{"formula": "tetragonal intermetallic HfCoPt2 (100) surface", "sg": "I4/mmm", "case": "3.9 Å film", "xc": "HSE", "remark": "doubtful: it includes the strain energy of another functional's geometry", "surface formation energy [J m-2]": 2.42}
{"formula": "AuAg14Bi", "sg": "Amm2", "case": "neutral Ag vacancy (site 3 of 7), 32-atom cell", "xc": "r2SCAN+rVV10", "DOS within ~0.4 eV of E_F [states/eV per atom]": 0.285}